Calculated properties

Crystal & Symmetry & System & Functional & Remark & Result \\
\hline
Ga3AlBAs5 & R3m & - & GFN1-xTB (tight binding) & without LO-TO splitting & highest zone-center phonon 601 cm-1 \\
PbHgS$_{2}$ & P$\bar{4}$m2, tetragonal & - & r2SCAN meta-GGA & - & lowest optical phonon at the zone centre (negative if imaginary) 14.73 cm⁻¹ \\
GaNaSi & P6$_{3}$/mmc, hexagonal & - & PET-MAD-S 1.6 (machine-learned potential) & - & shear modulus (Hill average) 28.38 GPa; Young's modulus (Hill average) 69.19 GPa; elastic constant C11 146.0 GPa; elastic constant C12 44.67 GPa; elastic constant C13 4.34 GPa; elastic constant C33 45.50 GPa \\
Hg$_{3}$MgSTe$_{3}$ & Amm2, orthorhombic & - & PET-OMat-S (machine-learned potential) & without LO-TO splitting & highest zone-center phonon 256 cm-1 \\
Mn$_{2}$BaSb$_{2}$ & I4/mmm, tetragonal & ε_[100] = +2%, uniaxial & HSE06 hybrid DFT & not the ground state; doubtful & energy relative to the unstrained cell 2.701 meV/atom; uniaxial stress, positive in tension 1.456 GPa \\
Mn$_{3}$Mg$_{3}$Se$_{4}$Te$_{2}$ & P3m1, trigonal & +3% equibiaxial strain in (0001), other strain components zero & HSE06 hybrid DFT & not the ground state & calculated band gap 1.43 eV \\
RbPbH2 & C2 & - & r2SCAN meta-GGA & - & static dielectric constant 5.8 \\
InHf$_{8}$ & I4/mmm, tetragonal & - & MACE-MPA-0 (machine-learned potential) & - & formation energy -0.04 eV/atom \\
NiPt$_{2}$CoFe$_{2}$ & P4mm, tetragonal & - & DFT-LDA & - & calculated band gap 0.00 eV \\
W$_{2}$Ta$_{2}$CN$_{3}$ & Pmm2, orthorhombic & - & GGA-PBEsol & without LO-TO splitting & highest zone-center phonon 684 cm-1 \\
ScPt2Si2 & I4/mmm & - & GGA-PBEsol & doubtful: the cell is unstable against strain in DFT & elastic constant C11 147.0 GPa; elastic constant C12 172.3 GPa; elastic constant C13 164.0 GPa; elastic constant C33 288.3 GPa; elastic constant C44 53.45 GPa \\
NiAg8 & I4/mmm & - & HSE03 & - & density of states within about 0.2 eV of the Fermi level 0.263 states/eV per atom \\
Nb$_{3}$TaN$_{4}$O$_{4}$ & Cm, monoclinic & - & r2SCAN meta-GGA & - & lowest optical phonon at the zone centre (negative if imaginary) 74.01 cm⁻¹ \\
MgPb5SSe5 & P2/m & +4.5% biaxial strain in the (001) plane & PET-OMat-S (machine-learned potential) & - & lowest optical phonon at the zone centre (negative if imaginary) -37.47 cm⁻¹ \\
scandium niobate (ScNbO$_{4}$) & Cmc2$_{1}$, orthorhombic & - & r2SCAN meta-GGA & without LO-TO splitting & highest zone-center phonon 949 cm-1 \\
InAuBa$_{2}$O$_{4}$ & P4/mmm, tetragonal & - & GGA-PBEsol & - & median energy of the optical transitions 6.496 eV \\
W2GeSi & Fm-3m & - & r2SCAN meta-GGA & - & density 13.34 g/cm³; mean distance to the nearest neighbour 2.665 Å; lattice constant a 6.155 Å; mean distance from the W site to its 8 nearest neighbours 2.665 Å \\
AlRuNb & Cmcm, orthorhombic & keeping the ZrRuAl lattice & TM & - & density of states within about 0.2 eV of the Fermi level 0.577 states/eV per atom \\
Ba2AgAuO4 & C2/m & - & CAM-B3LYP & - & lowest optical phonon at the zone centre (negative if imaginary) 49.10 cm⁻¹ \\
ZnV$_{2}$Zr$_{3}$ & P4/mmm, tetragonal & keeping the Zr$_{3}$Ti$_{2}$Zn lattice & HSE06 hybrid DFT & - & calculated band gap 0.00 eV \\
strontium metatantalate (SrTa$_{2}$O$_{6}$) & C2/m, monoclinic & [100]–[010] shear strain: +2.4% & r2SCAN meta-GGA & - & lowest optical phonon at the zone centre (negative if imaginary) 105.4 cm⁻¹; mean electronic relative permittivity 3.614; long-wavelength refractive index (mean over directions) 1.901 \\
GaSn$_{2}$La$_{3}$ & P$\bar{3}$m1, trigonal & - & PET-MAD-S 1.6 (machine-learned potential) & - & volume 30.2 Å³/atom \\
MgAg2SiTe4 & I-4 & - & GGA-PBEsol & - & bulk modulus 46 GPa \\
MoTiCAs & P$\bar{6}$m2, hexagonal & - & r2SCAN-L & - & volume 13.3 Å³/atom \\
TaZrScO$_{6}$ & P4$_{2}$nm, tetragonal & - & DFT-LDA & doubtful: it includes the strain energy of another functional's geometry & formation energy -3.62 eV/atom \\
Mg3Ir2PtIn3 & P-62m & - & GGA-PBEsol & - & bulk modulus 118 GPa \\
ZrSiC2 & P3m1 & +2.4% biaxial strain in the (0001) plane & GGA-PBEsol & - & volume 13.4 Å³/atom \\
SrHOBr & P63mc & - & r2SCAN meta-GGA & without LO-TO splitting & highest zone-center phonon 3747 cm-1 \\
AlGa2P2Sb & Cm & -2% biaxial strain in the (100) plane & AM05 & - & volume 22.2 Å³/atom \\
Zn$_{3}$Ca$_{3}$S$_{4}$Te$_{2}$ & P3m1, trigonal & - & r2SCAN meta-GGA & - & hole mass (harmonic mean over directions) 0.776 m_e \\
AuYP & P$\bar{6}$m2, hexagonal & - & HISS & - & density of states within about 0.2 eV of the Fermi level 0.394 states/eV per atom; mean Fermi velocity 5.588 10⁵ m/s; shear modulus (Hill average) 51.37 GPa; Young's modulus (Hill average) 134.2 GPa; elastic constant C11 209.4 GPa; elastic constant C12 128.1 GPa \\
GaNbTi$_{2}$ & Fm$\bar{3}$m, cubic & - & HSE06 hybrid DFT & - & density of states within about 0.2 eV of the Fermi level 0.621 states/eV per atom; mean Fermi velocity 4.927 10⁵ m/s \\